ordered PdPtNi2Si0.5Ge1.5 (Pm, monoclinic)
functional: PBEsol
density of electronic states g(E) within roughly 0.4 eV on either side of the Fermi level: 0.233 states/eV per atom
formation energy referenced to the P21/m phases of PdPtNi2Ge2 and PdPtNi2Si2: -2.626 meV atom⁻¹

Fe3Ir (P4/mmm), neutral Ir-on-Fe antisite (next to 4 Fe and 4 Ir), 32-atom cell
functional: MVS
density of electronic states g(E) within roughly 0.4 eV on either side of the Fermi level: 0.428 states/eV per atom
spin polarization near the Fermi level: -39.20 %
net magnetic moment of the simulation cell (spin only): 75.95 μ_B
maximum atom-resolved spin moment: 3.062 μ_B